- TiC (Fm-3m), Sb migration by the vacancy mechanism, on C's site, paired with a vacancy of C: r2SCAN meta-GGA Bader charge of Sb (at the transition state) -0.25 e, magnetic moment of Sb (at the transition state) 0 μB, relaxation volume (at the transition state) 26.0 Å³, shortest Sb-C distance (at the transition state) 2.12 Å, shortest Sb-Ti distance (at the transition state) 2.44 Å
- HfSi2 (Cmcm), free-standing 0.58 nm diameter [001] nanowire, 6 atoms per repeat, as Hf2Si4: r2SCAN meta-GGA (remark: this method missed its lab check on elements' work functions) work function 4.17 eV
- gaseous SeMe(NHtBu), name: (tert-butylamido)(methyl)selenium: binary-encounter-Bethe (BEB) theory on G0W0 levels//ωB97X-D3(BJ) (remark: not checked against measurements) total electron-impact ionization cross section at 10 eV 0.624 Å², total electron-impact ionization cross section at 12 eV 1.50 Å², total electron-impact ionization cross section at 15 eV 3.85 Å², total electron-impact ionization cross section at 20 eV 8.91 Å², total electron-impact ionization cross section at 30 eV 16.0 Å², total electron-impact ionization cross section at 50 eV 21.4 Å²
- H/Si(100)-(2×1) with H-Si-Si-H dimers, etch step (*Si)2(*SiH)SiI + HI(g) → (*Si)(*SiH)SiI2 + *SiH (HI breaking the Si-Si back bond), simulation box with 1.18 nm² in-plane area: r2SCAN+rVV10 length of the new Si-I bond in the product 2.71 Å, length of the new Si-H bond in the product 1.60 Å
- amorphous multicomponent oxide with In, Ga and Zn cations in a mole ratio of 3:1:1, O atom (bonded to 2 In and 1 Ga; 1.59 Å from the defect) at interstitial H (charge -1; as a hydroxyl; nearest metals Ga at 2.4 Å, Zn at 2.5 Å, In at 2.6 Å, In at 2.8 Å and In at 2.9 Å): r2SCAN meta-GGA (remark: such values missed their lab check; a learned potential made the glass; it may ionize in a larger cell; metals trap two of the electrons, and in HSE06 such forms are almost never as stable as charge +1; includes a lasting rearrangement of the glass) quadrupole coupling C_Q of ¹⁷O 2.73 MHz, field-gradient asymmetry η 0.10
- W(110) + 0.5 ML O (3-fold hollow, 2×1), recoil ejection of W from the surface, W kicked along the outward surface normal, bonded to the surface by 10 W-W and 2 W-O bonds, 1.14 Å beneath the topmost atom, 1.13 nm² supercell, T = 0 K: r2SCAN+rVV10 on r2SCAN geometries (remark: the same calculation in r2SCAN missed its lab check on differences between elements' cohesive energies; the free atom's calculated spin isn't the real one's) frozen-atom removal energy (to take neutral W far away with every atom frozen) 11.80 eV
- gaseous Sn(vinyl), name: vinyltin: binary-encounter-Bethe (BEB) theory on G0W0 levels//ωB97X-D3(BJ) (remark: not checked against measurements) total electron-impact ionization cross section at 8 eV 0.417 Å², total electron-impact ionization cross section at 10 eV 1.20 Å², total electron-impact ionization cross section at 12 eV 2.30 Å², total electron-impact ionization cross section at 15 eV 3.85 Å², total electron-impact ionization cross section at 20 eV 6.21 Å², total electron-impact ionization cross section at 30 eV 8.98 Å²
- SiH<sub>3</sub>OCH<sub>3</sub>(ads) → SiH<sub>2</sub>OCH<sub>3</sub>(ads) + H(ads) on HfSi(210) (Si termination, b < c < a setting): r2SCAN+rVV10//rev-vdW-DF2 (remark: not checked against measurements) reaction energy (each species adsorbed separately) -0.09 eV